1. MoRh₃Ga₂ [#123]: PET-OMat-S (machine-learned potential) lowest optical phonon at the zone centre (negative if imaginary) 84.95 cm⁻¹
2. ordered Mg₀.₂Zn₀.₈S₀.₆Se₀.₄ [#160]: DFT (PBEsol) lowest optical phonon at the zone centre (negative if imaginary) 38.35 cm⁻¹, mean electronic relative permittivity 6.111, long-wavelength refractive index (mean over directions) 2.472
3. CaFeCoP₂ [#119], on the lattice of BaFeCoP2: HSE06 hybrid DFT lowest optical phonon at the zone centre (negative if imaginary) 53.30 cm⁻¹
4. ordered In₀.₂₅Al₀.₇₅Sb₀.₅P₀.₅ [#156]: HSE06 hybrid DFT lowest optical phonon at the zone centre (negative if imaginary) 43.23 cm⁻¹